Crystal, Space group, System, Method, Remark, Density of states within about 0.4 eV of the Fermi level [states/eV per atom]
MgIn8, I4/mmm, "Zn-on-Mg substitution, site fraction 1/4", DFT-r2SCAN, doubtful, 0.443
Sr2ZnGa4Ge3, P-4m2, "neutral Ga vacancy (site 3 of 3), cell size N_atoms = 30", DFT-r2SCAN, -, 0.267
Y4IrTe3, Cmmm, -, DFT-r2SCAN, -, 0.614
YSi3, I4/mmm, "Mo-on-Y substitution (site 2 of 2), x_Mo = 25%", DFT-PBEsol, -, 0.434